Simulation summary

Q: What does r2SCAN with HSE06 band edges give for Se on O's site in HfO2 (Pca21) (site 4a at 0.13 0.43 0.36) (remark: further charges may be stable)?
A: The (4+/2+) charge transition level below the CBM is 4.80 eV and the (2+/0) charge transition level below the CBM is 4.08 eV.